Compound	Space group	Theory	Result
Rb3CeAc2Se6	C2/m	r²SCAN+rVV10	calculated min. direct gap 1.09 eV; calculated band gap with SOC 1.03 eV
CsPaI$_6$	#166	HSE06 hybrid DFT	calculated min. direct gap 2.22 eV; calculated band gap with SOC 2.02 eV; calculated SOC-corrected minimum direct gap 2.04 eV
K$_2$CoCr$_4$O$_{14}$·2H$_2$O	#2	HSE06 hybrid DFT	calculated min. direct gap 2.98 eV
CaScBO$_4$	#11	HSE06 hybrid DFT	calculated min. direct gap 5.54 eV; calculated band gap with SOC 5.38 eV
Pb$_4$Os$_6$O$_{19}$	#197	HSE06 hybrid DFT	calculated min. direct gap 0.99 eV
C$_2$H$_4$LiN$_5$O$_6$	#15	r²SCAN+rVV10	calculated min. direct gap 3.20 eV
PbHBrF$_2$	#11	HSE06 hybrid DFT	calculated min. direct gap 4.47 eV; calculated band gap with SOC 3.80 eV; calculated SOC-corrected minimum direct gap 3.87 eV
apatite-type Ba$_5$Os$_3$O$_{15}$Cl	-	HSE06 hybrid DFT	calculated min. direct gap 2.41 eV
PdC6N2H18Cl2	C2/m	HSE06 hybrid DFT	calculated min. direct gap 3.97 eV; calculated band gap with SOC 3.90 eV
CaPaTaS$_6$	#163	HSE06 hybrid DFT	calculated min. direct gap 2.38 eV; calculated band gap with SOC 2.25 eV; calculated SOC-corrected minimum direct gap 2.35 eV
BiI$_2$Br	#12	HSE06 hybrid DFT	calculated min. direct gap 3.05 eV; calculated band gap with SOC 1.90 eV; calculated SOC-corrected minimum direct gap 2.04 eV
BaPa$_2$O$_6$	#164	HSE06 hybrid DFT	calculated min. direct gap 5.03 eV; calculated band gap with SOC 4.69 eV; calculated SOC-corrected minimum direct gap 4.79 eV
langbeinite-type K$_2$Be$_3$Mn$_2$F$_{12}$	-	HSE06 hybrid DFT	calculated min. direct gap 5.86 eV
Sr$_2$NH	#166	HSE06 hybrid DFT	calculated min. direct gap 2.72 eV; calculated band gap with SOC 2.72 eV
NaSnN	#186	HSE06 hybrid DFT	calculated min. direct gap 2.24 eV; calculated band gap with SOC 1.79 eV; calculated SOC-corrected minimum direct gap 2.23 eV
Nb$_3$SeI$_3$Cl$_4$	#156	HSE06 hybrid DFT	calculated min. direct gap 1.65 eV; calculated band gap with SOC 1.44 eV; calculated SOC-corrected minimum direct gap 1.49 eV